compound; space group; functional; mean surface energy of the equilibrium morphology [J m-2]; proportion of the equilibrium particle surface occupied by the dominant facet type [%]; ECS flatness; elongation ratio of the Wulff shape; Wulff crystal sphericity; formation energy ΔEf for a 5 nm crystallite [eV atom⁻¹]
BaCaO2; R-3m, rhombohedral; DFT-r2SCAN; 0.43; 100; 1; 1.02; 0.81; -2.820